Simulation summary

Gd2EuSe4 (I-42d) was studied in PBE, where its largest local moment equals 6.84 μB, its saturation magnetisation μ_0M_s equals 0.46 T and its energy advantage of parallel spin alignment over the best alternative arrangement equals -26 meV per magnetic atom.

Within r2SCAN, Mo2VB2 (P4/mbm) is found to have a ρ of 8.14 g/cm³, an E_hull (compound itself excluded from the hull) of -27 meV/atom, an atomization energy per atom of 6.28 eV/atom and a total DOS at the Fermi energy of 0.49 per eV per atom.

Cu2AlBS4 (P-42m) was studied in HSE06, where its mean atomic volume equals 16 Å³ per atom.

AsSeBr (P3m1) was studied in r2SCAN+rVV10, where its enthalpy of formation equals -0.3 eV/atom.

double perovskite FeCoLa2O6 (R-3) was studied in PBE, where its largest local moment equals 3.42 μB, its saturation magnetisation μ_0M_s equals 0.00 T and its energy advantage of parallel spin alignment over the best alternative arrangement equals -35 meV per magnetic atom.

PtBiSe (R3m) was studied in r2SCAN+D4, where its magnetic moment equals 0.0 μ_B/atom.

Within r2SCAN+D4, SiCH6Br2 (P-1) is found to have an enthalpy of formation of -0.2 eV/atom.

MnCaF5 (C2/c) was studied in r2SCAN+rVV10, where its magnetic moment equals 0.0 μ_B/atom.

CrAlO2 (R-3m) was studied in r2SCAN, where its enthalpy of formation equals -2.4 eV/atom.

Ga3AuCo (P4/nmm) was studied in r2SCAN, where its shear elastic modulus equals 43 GPa and its Young's modulus E equals 114 GPa.

CrInFe2S6 (C2/c) was studied in r2SCAN, where its enthalpy of formation equals -0.6 eV/atom.

Within r2SCAN+U, α-MnO2 (element: Li) is found to have a calculated energy gap E_g of the lithium-filled host of 1.49 eV.

Ni2NpSi2 (I4/mmm) was studied in r2SCAN, where its largest local moment equals 3.53 μB, its saturation magnetisation μ_0M_s equals 0.00 T, its spin polarization ratio at the Fermi energy (absolute value) equals 0.0 % and its energy advantage of parallel spin alignment over the best alternative arrangement equals -24 meV per magnetic atom.

RhBa3H5 (I4/mcm) was studied in HSE06, where its calculated band gap equals 0.7 eV.

Within PBE, VCuBaS4 (I-4) is found to have a mean atomic volume of 23 Å³ per atom.

Within PBE, IrLaSi (I4_1md) is found to have a ρ of 9.08 g/cm³, an atomization energy per atom of 6.31 eV/atom and a total DOS at the Fermi energy of 0.52 per eV per atom.